When ScAlO3 (scandium orthoaluminate) (C2/m, #12) (biaxially strained by +0.8% in the (001) plane) is calculated with DFT-PBEsol, the cell length a is 12.70 Å, the b lattice parameter is 3.141 Å, the c-axis length is 5.816 Å, the volumetric mass density is 3.511 g/cm^3, the average nearest-neighbour interatomic distance is 1.833 Å and the shortest bond length from Sc to its first coordination sphere is 2.035 Å. As measured, unstrained ScAlO3 (perovskite, Pnma) has a density of 4.28 g/cm³.
When Fe3Rb2Cs2O5 (P-1, #2) is calculated with PBE+U, the cell length a is 8.258 Å, the b lattice parameter is 8.419 Å and the c-axis length is 9.167 Å.
When SnCdS2 (R3m, #160) (uniaxial strain ∥ [1-100]: -0.75%) is calculated with PBE+D3(BJ), the cell length a is 4.044 Å, the c-axis length is 22.60 Å, the volumetric mass density is 4.571 g/cm^3, the average nearest-neighbour interatomic distance is 2.542 Å, the shortest bond length from Cd to its first coordination sphere is 2.450 Å and the d_max from Cd to its first coordination shell is 2.451 Å.
When indium monoantimonide-I is calculated with DFT-PBEsol, the cell length a is 6.520 Å, the volumetric mass density is 5.671 g/cm^3 and the average nearest-neighbour interatomic distance is 2.823 Å. In the lab, InSb (F-43m) shows a = 6.479 Å (sphalerite, 298 K) and a density of 5.789 g/cm³ (cubic, single crystal, 298 K).